compound; space group; system; theory; remark; result
palmierite-type Ba3Nb2O8; -; bromine-on-oxygen substitution (Br_O) (2-fold site), on 1 of 16 sublattice sites; DD-r2SCANH; -; "calculated max. energy gap near EF 4.539 eV; net μ_spin per cell 1 Bohr magnetons; largest on-site spin moment 0.689 Bohr magnetons"
GeNi3RuSi3; R3; -; r2SCAN+rVV10; -; calculated VBM–CBM gap 0.00 eV
Cu4MgSc2Y; R-3m; silver-on-copper substitution (Ag_Cu) (11-fold site), on 1 of 16 sublattice sites; DFT (PBEsol); -; average DOS within approximately ±0.4 eV of the Fermi level 0.672 states/eV per atom
AuMnZn2; I-4m2; -; PET-OMat-S (machine-learned potential); -; formation energy per atom -0.10 eV atom⁻¹
SrPb2V2O8; R-3m; -; DFT (PBEsol); -; volume 14.1 Å^3/atom
Ag3AuIn2; P3m1; -; DFT (r2SCAN); -; "unit-cell edge length a 3.049 Å; c 29.38 Å"
S4SiSr2; P2_1/m; bismuth-on-sulfur substitution (Bi_S) (site 2 of 3), on 1 of 16 sublattice sites; DFT-LDA; -; "net μ_spin per cell 1 Bohr magnetons; largest on-site spin moment 0.436 Bohr magnetons"
KAgLa2Cd2F12; P-6; -; PET-MAD-S 1.6 (machine-learned potential); -; formation energy per atom -3.29 eV atom⁻¹
Pb3Sn2SeTe4; Imm2; (100) surface, 4.5 Å film; HISS; -; CBM depth below vacuum 3.50 eV
MoN2Nb; P-31m; -; DFT (r2SCAN); doubtful; enthalpy of mixing ΔH_mix from the P63/mmc end members MoN and NbN -17.18 meV per atom
Co3MoTi4; P4/mmm; zirconium-on-titanium substitution (Zr_Ti) (next to 4 Co, 4 Mo and 6 Ti), on 1 of 16 sublattice sites; DFT (PBEsol); -; substitution energy 0.56 eV
Ba2TaO4; I4/mmm; -; MGGAC; -; average DOS within approximately ±0.2 eV of the Fermi level 0.305 states/eV per atom
Ni3Ti-type Pt3Ti; -; magnesium-on-titanium substitution (Mg_Ti) (site 2 of 2), on 1 of 12 sublattice sites; hybrid DFT (HSE06); -; average DOS within approximately ±0.4 eV of the Fermi level 0.338 states/eV per atom
Co2MgZr3; P4/mmm; (110) surface, 8.6 Å thick film; DFT (r2SCAN); -; "average DOS within approximately ±0.2 eV of the Fermi level 0.747 states/eV per atom; spin polarization near the Fermi level 16.31 %; largest on-site spin moment 1.185 Bohr magnetons"
YCu6O8; Fm-3m; -; DFT-LDA; -; average DOS within approximately ±0.4 eV of the Fermi level 0.466 states/eV per atom
ordered Cd0.125Hg0.875S0.5Se0.5; Pm; neutral antisite sulfur on the selenium sublattice (S_Se) (site 1 of 4), 32-atom supercell, elemental reference states; PET-OMat-S (machine-learned potential); -; formation energy E_f 0.15 eV
ordered CsNa0.5Li0.5Te0.75Se0.25; Fmm2; -; B3LYP; -; calculated VBM–CBM gap 3.53 eV
ordered Cd0.5Hg0.5S0.25Se0.75; P3m1; neutral missing selenium atom (v_Se) (site 2 of 3), 32-atom supercell, elemental reference states; DFT (r2SCAN); -; formation energy E_f 1.92 eV
ScHf4Zn5; P4/mmm; Ti substituting for Sc, 1 in 4; DFT (r2SCAN); -; substitution energy 0.45 eV
cubic Cl3CsMn; -; strontium-on-manganese substitution (Sr_Mn), on 1 of 8 sublattice sites; SevenNet-l3i5 (machine-learned potential); -; substitution energy -4.00 eV
Pd4CuIn; C2/m; Zn substituting for Pd (next to 2 Cu, 3 In and 7 Pd), 1 in 24; DFT (PBEsol); -; average DOS within approximately ±0.4 eV of the Fermi level 0.492 states/eV per atom
GaInO6W; P-42_1m; neutral antisite gallium on the tungsten sublattice (Ga_W), 36 atoms per supercell; DFT (PBEsol); doubtful: the moment doesn't fit the electron count, so bands are partly filled on this k-mesh; "net μ_spin per cell 2.401 Bohr magnetons; largest on-site spin moment 0.413 Bohr magnetons"
Ag2Au; I4_1/amd; neutral missing silver atom (v_Ag) (next to 8 Ag and 4 Au), 24 atoms per supercell; DFT (r2SCAN); -; average DOS within approximately ±0.4 eV of the Fermi level 0.288 states/eV per atom
BrIK; C2/m; -; WC; -; calculated VBM–CBM gap 1.86 eV